At the rev-vdW-DF2 level, a 4-layer stack of H-MoTe2 in AbA BcB CbC BcB stacking (site order: bottom to top, uppercase = anion) (remark: not checked against measurements) shows a valence band maximum relative to the vacuum above of -4.991 eV and a conduction band minimum relative to the vacuum above of -4.182 eV.
At the rev-vdW-DF2 level, the CHOH* fragmentation step giving CH* + OH* on a NiAl(110) slab with an Al/Ni mixed termination shows a C-O distance in the transition state (breaking bond) of 1.89 Å, a magnitude of the transition state's imaginary frequency (rigid slab) of 267 cm-1, a net Bader charge on the adsorbate in the transition state of -1.06 e and a zero-point correction to the forward barrier of -0.06 eV.
At the HSE06 ΔSCF on r2SCAN+rVV10 geometries level, a C atom (in C9H24N3Zr; bonded to 3 H and C; one of 3 alike) of the adsorbed product of the step O-H* + Zr(NEtMe)4 → O-Zr(NEtMe)3* + HNEtMe on hydroxylated m-ZrO2(-111) at a bridging OH coverage of 4.5 nm⁻² (0.75 nm⁻² coverage) (remark: not checked against measurements; the product may have lower forms) shows a core-level C 1s binding-energy shift (relative to C bonded to 3 H and C in gaseous Zr(NEtMe)4) of -0.86 eV.
According to r2SCAN+rVV10, EtOH adsorbed on 4H-SiC(0001), with one H on each top Si atom (coverage 1.02 per nm², intact) has a net Bader charge on the adsorbate of -0.02 e and a vacuum level shift on adsorption of 0.25 eV.
At the one-shot HSE06 on r2SCAN+rVV10 orbitals and geometries level, a free-standing (110)-oriented anatase TiO2 film (I41/amd, 18 cation layers thick) (unpassivated) (remark: not checked against measurements) shows a surface energy (mean of both faces) of 1.22 J/m².
At the r2SCAN on HSE06 geometries level, the indium-zinc pair (In_Si–Zn_Si) in elemental silicon (charge 0, spin 1/2, about Cs symmetry, nucleus: Si with 4 Si at 2.36 to 2.37 Å, 3.82 Å from the atom with the most spin, mean of 2 alike) (remark: the cell is far too small for this state; the isotropic part lacks core polarization) shows an isotropic ²⁹Si hyperfine coupling a of -6.18 MHz and an axial ²⁹Si hyperfine coupling b (A∥ = a + 2b) of -2.36 MHz.
According to r2SCAN+rVV10, the reaction O-H* + CoCp2 → O-Co(C5H5)* + CpH (first ligand exchange) on α-cristobalite SiO2(101) terminated by 4.9 non-geminal single silanol groups per nm² (periodic surface cell, 1.63 nm²) (remark: not checked against measurements) has an adsorption energy before reaction (negative if bound) of -0.74 eV and a reaction energy (from the separated reactants to the adsorbed products, before desorption) of -0.37 eV.
At the PBEsol + Boltzmann transport level, Li2PdIn (F-43m) (remark: the same calculation in r2SCAN missed its lab check) shows an electron mean free path at 295 K, as ρλ over the phonon-limited resistivity of 11.1 nm and a current-weighted electron mean free path at 295 K of 11.7 nm.
At the r2SCAN level, an In atom (bonded to 6 O; 3.83 Å from the defect) at interstitial H (charge -1; as a hydroxyl; nearest metals Zn at 2.7 Å, Ga at 2.7 Å, Zn at 2.7 Å, In at 2.8 Å and In at 3.0 Å) in amorphous In-Ga-Zn oxide (In:Ga:Zn = 4:2:3) (remark: such values missed their lab check, which had only other elements; a learned potential made the glass; metals trap two of the electrons, and in HSE06 such forms are almost never as stable as charge +1; includes a lasting rearrangement of the glass) shows a quadrupole coupling C_Q of ¹¹⁵In of 96 MHz and a field-gradient asymmetry η of 0.46.
At the rev-vdW-DF2 level, the surface reaction Zn(C2H5)2_ads → Zn(C2H5)_ads + C2H5_ads on Rh(111) with a Cl precoverage of 6.0 × 10¹⁴ atoms/cm² (cell cross-section 1.01 nm^2) (remark: this method missed its lab check on clean surfaces' barriers; any barrier to entering the layer is left out) shows an energy of the transition state relative to the gas-phase reactant of -0.70 eV.
According to ωB97M-V//ωB97X-D3(BJ), the gas-phase dissociation LaMe3⁻ → LaMe2⁻ + CH3 (remark: not checked against measurements) has a dissociation energy at 0 K of 2.59 eV.
At the HSE06 on r2SCAN+rVV10 geometries level, Zn/Hf co-substituted wurtzite AlN with cation-site fractions of 8.33% Zn and 8.33% Hf (zero external stress, random alloy modelled by one Al40Zn4Hf4N48 SQS) (remark: this method missed its lab check) shows a computed band gap (counting any defect levels) of 3.74 eV.